ordered Sn₀.₇₅Ge₀.₂₅O₂ in No. 25 was studied in rigid-ion Morse (force field), where its energy relative to the Immm order equals 4.738 meV/atom.

ordered Ge₀.₇₅Si₀.₂₅O₂ in No. 25 was studied in HSE06+D3(BJ) (remark: doubtful: it includes the strain energy of another functional's geometry), where its energy relative to the Immm order equals 4.190 meV/atom.

Within PBEsol, ordered Ge₀.₂₅Si₀.₇₅O₂ in No. 65 is found to have an energy relative to the Immm order of -2.787 meV/atom.